| compound | space group | system | method | remark | result |
|---|---|---|---|---|---|
| monoclinic SnGeSeTe | Pm, monoclinic | - | r²SCAN+rVV10 | - | calculated smallest direct gap 0.837 eV |
| cubic PoSe3 | Im-3m, cubic | - | SCAN+rVV10 | - | density of states within about 0.2 eV of the Fermi level 0.557 states/eV per atom; mean Fermi velocity 13.15 10⁵ m/s |
| Ti2FeAl3 | P63/mmc | - | r2SCAN | - | lattice constant a 5.115 Å; lattice constant c 8.014 Å |
| Ga2PAs | - | (010) slab, about 14 Å thick ({11-20} on the underlying hexagonal axes), with N for the outermost As | r2SCAN | - | ionization energy 4.6 eV |
| tetragonal CaMgZn2Al(100) | I-4m2, tetragonal | 8.4 Å film | MVS | - | calculated band gap 0.0 eV |
| YAgS2 | P212121 | - | r²SCAN+D3(BJ)-ATM | - | formation energy -1.6 eV/atom |
| B2 MnPd | Pm-3m | Ni substituting for Pd, 1 in 16 | PBEsol | - | substitution energy 0.6 eV |
| Pd3AuSn2Sb6 | R-3 | (0001) surface, 7.5 Å film | N12 | doubtful: the k-mesh, or the interpolation on it, may be too coarse | work function 4.2 eV |
| orthorhombic AgCuNiSn(010) | Ama2, orthorhombic | 4.5 Å film | WC | - | density of states within about 0.2 eV of the Fermi level 0.503 states/eV per atom |
| tetragonal Ni2CuAl | I-4m2, tetragonal | Co on the Ni site (site 1 of 2), 1 in 16 | MACE-MPA-0 (machine-learned potential) | - | substitution energy 0.5 eV |
| tetragonal La2AgCu(110) | P4/mmm, tetragonal | 7.9 Å film | PET-OMAD-S (machine-learned potential) | - | surface energy 0.8 J/m2 |
| orthorhombic CuGe3As4 | Pmn21, orthorhombic | - | HSE06 | - | calculated band gap 0.0 eV |
| trigonal Ta2NbWS8 | P3m1, trigonal | Cl on the S site (site 4 of 8), 1 in 32 | r²SCAN+rVV10 | - | lattice constant a 3.287 Å; lattice constant c 24.75 Å; mean distance from the doped site to its 3 nearest neighbours 2.573 Å; change in volume per atom 0.050 % |
| tetragonal YCuSi | P4/nmm, tetragonal | neutral Cu vacancy, 24-atom cell | r²SCAN+SOC | - | density of states within about 0.4 eV of the Fermi level 0.333 states/eV per atom |
| Mo3S5Te | Cm | sheet, 1 layer | rVV10 | doubtful | electron affinity 3.9 eV |
| orthorhombic HfAu | Pmma, orthorhombic | - | r2SCAN | - | lattice constant a 4.821 Å; lattice constant b 3.180 Å; lattice constant c 4.989 Å; density 16.30 g/cm³; mean distance to the nearest neighbour 2.887 Å; mean distance from Hf to its 12 nearest neighbours 3.028 Å |
| Nb3WMo2 | Cm | (010) surface, 9.6 Å film | BEEF-vdW | - | density of states within about 0.2 eV of the Fermi level 1.093 states/eV per atom |
| rhombohedral La2Y2Zn3Ga | R3m, rhombohedral | - | r2SCAN | - | density 6.041 g/cm³; mean distance to the nearest neighbour 3.156 Å; lattice constant a 5.189 Å; lattice constant c 25.51 Å; mean distance from La to its 8 nearest neighbours 3.182 Å; mean distance from Y to its 8 nearest neighbours 3.182 Å |
| orthorhombic ZrSSe | Pmn21, orthorhombic | neutral Se vacancy (site 2 of 2), 24-atom cell, from the pure elements | SOGGA | doubtful: it includes the strain energy of another functional's geometry | formation energy 3.3 eV |
| orthorhombic Sr2Bi2Cu2S4TeSe | Amm2, orthorhombic | - | r2SCAN | - | mean distance from Te to its 2 nearest neighbours 2.638 Å |
| tetragonal V5WRu4(110) | P4/mmm, tetragonal | 4.2 Å film | r²SCAN+SOC | - | work function 4.6 eV |
| orthorhombic Y2LuAu5 | Amm2, orthorhombic | - | optB88-vdW | doubtful | density of states within about 0.4 eV of the Fermi level 0.532 states/eV per atom |
| tetragonal ZrNb4Mn5 | P4/mmm, tetragonal | - | MACE-MPA-0 (machine-learned potential) | - | formation energy -0.1 eV/atom |
| SrP2 | P21/c | As substituting for P (site 2 of 3), 1 in 24 | r2SCAN | - | lattice constant a 6.161 Å; lattice constant b 11.96 Å; lattice constant c 7.520 Å; mean distance from the doped site to its 2 nearest neighbours 2.350 Å; change in volume per atom 0.434 % |
| rhombohedral ZnSn2Bi(11-20) | R3m, rhombohedral | 8.7 Å film | LDA | - | work function 4.3 eV |
| hexagonal Ba2TlPCl2(11-20) | P-6m2, hexagonal | 8.9 Å film | PBE0@PBE | - | calculated smallest direct gap 1.904 eV |
| cubic TiPdZn2 | F-43m, cubic | - | r2SCAN | - | lattice constant a 6.142 Å |
| hexagonal HfAuIn | P-6m2, hexagonal | Cu on the Au site, 1 in 12 | HSE06 | doubtful: it includes the strain energy of another functional's geometry | substitution energy 0.5 eV |
| tetragonal Li2VGeO5 | P4/nmm, tetragonal | - | HISS | - | calculated gap between filled and empty levels 4.954 eV; largest spin moment on one atom 0.777 μB |
| orthorhombic CuBiS2(010) | Fdd2, orthorhombic | 9.7 Å film | r2SCAN | doubtful: the cells may differ in a second way, such as a distortion that only some of them made, so their differences needn't come from the stated change | electron affinity 3.7 eV |
| Sc2NbZn | P4/mmm | Ti substituting for Nb, 1 in 8 | r²SCAN+SOC | doubtful: the average over energy may be far from the value at the Fermi level itself, and can even change the other way | density of states within about 0.4 eV of the Fermi level 0.853 states/eV per atom |
| ZrTa2N4 | Cmcm | As substituting for N (next to 4 Ta), 12.5% As | PBEsol | - | density of states within about 0.4 eV of the Fermi level 0.232 states/eV per atom |